Y4AlSe3 [No. 221]; r2SCAN; formation energy -1.6 eV atom⁻¹